According to GLLB-SC, a sheet of In2SeS (P3m1, #156) (N = 2 layers) has an orientationally averaged effective hole mass (harmonic average) of 3.341 m_0.
At the r2SCAN level, an Ag(11-20) slab (R-3m, #166) (5.7 Å slab) shows a surface energy of 1.1 J m-2. Experimentally, Ag (Fm-3m) has a mean surface energy of 1.086 J/m².